Calculated properties

[GGA-PBEsol] MgPbSnSe3 (space group P3m1), on the lattice of MgPbSnS3: stiffness matrix element C33 = 120.7 GPa, stiffness matrix element C44 = 64.91 GPa, isotropic Poisson ratio (VRH) = 0.332, polycrystalline longitudinal sound velocity = 4.364 km s⁻¹, speed of sound (shear waves, polycrystal) = 2.188 km s⁻¹, θD^el = 259.3 K
[r²SCAN+D3(BJ)] GaB3N4 (space group No. 44): atomic volume = 10.4 Å³ per atom
[r²SCAN] Ni5Ag3 (space group No. 25): formation energy = 0.29 eV/atom
[GGA-PBEsol] Sb7O5F11 (space group C2), at 2.5 GPa (remark: doubtful): effective mass of electrons = 0.90 m_e
[PET-OMAD-S (machine-learned potential)] WZnAl2 (space group Pmm2): arithmetic mean of the Voigt and Reuss shear moduli = 71.83 GPa, polycrystalline Young's modulus (Hill) = 183.2 GPa, total-energy difference E − E_I4/mmm = 95.68 meV atom⁻¹, isotropic Poisson ratio (VRH) = 0.275, polycrystalline longitudinal sound velocity = 5.234 km s⁻¹, speed of sound (shear waves, polycrystal) = 2.915 km s⁻¹
[r²SCAN] Mo4GaTe4Se4 (space group No. 216), +1.5% biaxial strain in the (001) plane, other dimensions held: magnetization M = 0.08 μB per atom
[HISS] Pt6Co5Si (space group Cmmm): calculated band gap = 0.00 eV
[LDA] L12 Fe3Ge: magnetization M = 1.53 μB per atom; vs measured: saturation moment per atom = 1.65 μB (cubic L1_2 (ε1), 0 K)
[HSE06+D3] AsS2 (space group No. 12), -1% uniaxial strain along [010]: unit cell dimension a = 12.31 Å, lattice parameter b = 3.636 Å, cell parameter along the c axis = 6.838 Å, mass density = 3.303 g/cm3, average nearest-neighbor distance = 2.163 Å, shortest S–neighbor distance in the first coordination shell = 2.051 Å
[GGA-PBEsol] ordered MgS0.25Te0.75 (space group No. 160): lowest q = 0 optical phonon frequency ν_opt (minus sign if imaginary) = 28.10 cm-1
[r²SCAN] CuZnHgBSe4 (space group I-4), -1% uniaxial strain along [100]: atomic volume = 20.9 Å³ per atom
[HSE12s] YPt3B2 (space group No. 191), on the lattice of YRu3B2: calculated band gap = 0.00 eV
[r²SCAN] CdSe (space group No. 160): calculated lowest direct band-gap energy E_dir = 1.065 eV; vs measured: CdSe (α, P63mc): band gap = 1.74 eV (298 K)
[r²SCAN] Fe3Se (space group No. 63): K0 = 99 GPa
[PBEsol+SOC] TiAl6 (space group No. 12): electronic density of states near the Fermi level (within about 0.2 eV) = 0.687 states/eV per atom
[r²SCAN] Rb2AgAsF6 (space group No. 225): calculated lowest direct band-gap energy E_dir = 3.538 eV
[r²SCAN] Ta7Au6 (space group No. 166): mass density = 17.57 g/cm3, average nearest-neighbor distance = 2.726 Å, unit cell dimension a = 5.319 Å, cell parameter along the c axis = 28.34 Å, avg. NN distance at the Au site (12 neighbors) = 2.880 Å
[HSE] Ta7Ru (space group Im-3m): atomic volume = 17.3 Å³ per atom
[GGA-PBEsol] Ba2AlNbO6 (space group No. 225), +2% biaxial strain in the (111) plane (remark: doubtful: the result may have an error that comes from the set-up or the analysis): orientationally averaged effective hole mass (harmonic average) = 1.247 m_e
[GGA-PBEsol] ZrMn2Zn3 (space group No. 123) (remark: not the ground state; doubtful): cell parameter along the c axis = 9.423 Å
[r²SCAN] ordered Sc0.5In0.25Ga0.25N (space group No. 44): atomic volume = 14.0 Å³ per atom
[PET-OMat-S (machine-learned potential)] ordered Mg0.25Hg0.75S0.5Te0.25Se0.25 (space group No. 6) (remark: without LO-TO splitting): maximum zone-center phonon frequency (no LO-TO splitting) = 305 cm-1
[r²SCAN] ordered Ba1.5Sr0.5Ti2O5 (space group No. 139): speed of sound (shear waves, polycrystal) = 3.788 km s⁻¹, θD^el = 514.6 K
[vdW-DF2] Co2AlSi2 (space group No. 164): electronic density of states near the Fermi level (within about 0.2 eV) = 0.292 states/eV per atom